First-principles data

At the Meep, on r²SCAN level, Ba11 Bi14 Cd8 (C2/m) shows a 365 nm extinction ratio as a wire-grid polarizer of 29.6 dB and a TM transmittance of the wire-grid polarizer at 365 nm of 66 %. According to Meep, on r²SCAN, stannite-type Cu2HgSnS4 has a 365 nm extinction ratio as a wire-grid polarizer of 11.1 dB and a TM transmittance of the wire-grid polarizer at 365 nm of 78 %. At the Meep, on r²SCAN level, Ir1 Sb1 Sm1 (Pnma) shows a 365 nm extinction ratio as a wire-grid polarizer of 26.6 dB and a TM transmittance of the wire-grid polarizer at 365 nm of 66 %. At the Meep, on r²SCAN level, Sb4 Sc5 Se1 (Immm) shows a 365 nm extinction ratio as a wire-grid polarizer of 27.7 dB and a TM transmittance of the wire-grid polarizer at 365 nm of 65 %. At the Meep, on r²SCAN level, Rh6In2Si (Fm-3m) shows a 365 nm extinction ratio as a wire-grid polarizer of 23.3 dB and a TM transmittance of the wire-grid polarizer at 365 nm of 65 %. According to Meep, on r²SCAN, N4 Nd3 Th1 (Cmmm) has a 365 nm extinction ratio as a wire-grid polarizer of 10.4 dB and a TM transmittance of the wire-grid polarizer at 365 nm of 74 %. At the Meep, on r²SCAN level, B2 Ca1 Ir1 Ru2 (Cmmm) shows a 365 nm extinction ratio as a wire-grid polarizer of 28.8 dB and a TM transmittance of the wire-grid polarizer at 365 nm of 65 %. According to Meep, on r²SCAN, N6 Sc8 Zr1 (R-3) has a 365 nm extinction ratio as a wire-grid polarizer of 7.6 dB and a TM transmittance of the wire-grid polarizer at 365 nm of 66 %. At the Meep, on r²SCAN level, Bi1 Gd1 (P4/mmm) shows a 365 nm extinction ratio as a wire-grid polarizer of 30.0 dB and a TM transmittance of the wire-grid polarizer at 365 nm of 65 %. At the Meep, on r²SCAN level, Al2 Fe5 Si1 (I4/mmm) shows a 365 nm extinction ratio as a wire-grid polarizer of 26.1 dB and a TM transmittance of the wire-grid polarizer at 365 nm of 66 %. At the Meep, on r²SCAN level, Cd1 Sn1 Tb1 (P63/mmc) shows a 365 nm extinction ratio as a wire-grid polarizer of 34.3 dB and a TM transmittance of the wire-grid polarizer at 365 nm of 65 %. At the Meep, on r²SCAN level, Ag2 In1 (P42/mnm) shows a 365 nm extinction ratio as a wire-grid polarizer of 20.4 dB and a TM transmittance of the wire-grid polarizer at 365 nm of 72 %. According to Meep, on r²SCAN+rVV10, ordered HgTe0.8Se0.2 (R3m) has a 365 nm extinction ratio as a wire-grid polarizer of 17.2 dB and a TM transmittance of the wire-grid polarizer at 365 nm of 69 %. At the Meep, on r²SCAN level, Al1 Cu1 Sm1 (P-62m) shows a 365 nm extinction ratio as a wire-grid polarizer of 27.8 dB and a TM transmittance of the wire-grid polarizer at 365 nm of 66 %. At the Meep, on r²SCAN level, Ga1 Si1 Ti1 (Cmcm) shows a 365 nm extinction ratio as a wire-grid polarizer of 40.0 dB and a TM transmittance of the wire-grid polarizer at 365 nm of 63 %. According to Meep, on r²SCAN+U with the gap of HSE06, CuMg2V2O8 (P21/c) has a 365 nm extinction ratio as a wire-grid polarizer of 0.0 dB and a TM transmittance of the wire-grid polarizer at 365 nm of 96 %. According to Meep, on r²SCAN+rVV10, Cd1 Cu2 Pb1 S2 Te2 (C2) has a 365 nm extinction ratio as a wire-grid polarizer of 16.5 dB and a TM transmittance of the wire-grid polarizer at 365 nm of 72 %. At the Meep, on r²SCAN level, Ir2 La3 Zn3 (Cmcm) shows a 365 nm extinction ratio as a wire-grid polarizer of 28.0 dB and a TM transmittance of the wire-grid polarizer at 365 nm of 67 %. According to Meep, on r²SCAN, Ba3 Pd4 Tl4 (Immm) has a 365 nm extinction ratio as a wire-grid polarizer of 22.8 dB and a TM transmittance of the wire-grid polarizer at 365 nm of 66 %. According to Meep, on r²SCAN, B4 Ta1 Zr1 (P6/mmm) has a 365 nm extinction ratio as a wire-grid polarizer of 27.4 dB and a TM transmittance of the wire-grid polarizer at 365 nm of 65 %. According to Meep, on r²SCAN, As3 Cu1 Sn2 (Cc) has a 365 nm extinction ratio as a wire-grid polarizer of 32.1 dB and a TM transmittance of the wire-grid polarizer at 365 nm of 64 %. At the Meep, on r²SCAN level, Ge1 Ir1 Sc1 (P-62m) shows a 365 nm extinction ratio as a wire-grid polarizer of 35.0 dB and a TM transmittance of the wire-grid polarizer at 365 nm of 64 %. At the Meep, on r²SCAN level, La1 Nb8 O14 (Pbam) shows a 365 nm extinction ratio as a wire-grid polarizer of 15.1 dB and a TM transmittance of the wire-grid polarizer at 365 nm of 69 %. According to Meep, on r²SCAN+rVV10 with the gap of HSE06, ordered In0.5Al0.5O (Ima2) has a 365 nm extinction ratio as a wire-grid polarizer of 16.9 dB and a TM transmittance of the wire-grid polarizer at 365 nm of 69 %. According to Meep, on r²SCAN, Hf1 Sb1 (Cmcm) has a 365 nm extinction ratio as a wire-grid polarizer of 33.8 dB and a TM transmittance of the wire-grid polarizer at 365 nm of 64 %. According to Meep, on r²SCAN, N1 Zn1 Zr3 (Cmcm) has a 365 nm extinction ratio as a wire-grid polarizer of 25.6 dB and a TM transmittance of the wire-grid polarizer at 365 nm of 65 %. According to Meep, on PBEsol, Ge2 Zr1 (Cmcm) (gap: HSE06, wavelength: 365, period: 100, width: 30, height: 150) has a 365 nm extinction ratio as a wire-grid polarizer of 38.0 dB and a TM transmittance of the wire-grid polarizer at 365 nm of 65 %. At the Meep, on r²SCAN level, La2AgZn3 (Fmmm) shows a 365 nm extinction ratio as a wire-grid polarizer of 15.1 dB and a TM transmittance of the wire-grid polarizer at 365 nm of 60 %. At the Meep, on r²SCAN+rVV10 level, HgIn4Te3 (P2/c) shows a 365 nm extinction ratio as a wire-grid polarizer of 28.2 dB and a TM transmittance of the wire-grid polarizer at 365 nm of 69 %. According to Meep, on r²SCAN, α-Sr2VO4 (I4/mmm) has a 365 nm extinction ratio as a wire-grid polarizer of 6.2 dB and a TM transmittance of the wire-grid polarizer at 365 nm of 83 %. According to Meep, on r²SCAN, Cu3AsSe4 (I-42m) has a 365 nm extinction ratio as a wire-grid polarizer of 18.4 dB and a TM transmittance of the wire-grid polarizer at 365 nm of 66 %. At the Meep, on r²SCAN level, Ga1 Li1 Mg3 (Cmcm) shows a 365 nm extinction ratio as a wire-grid polarizer of 26.8 dB and a TM transmittance of the wire-grid polarizer at 365 nm of 81 %.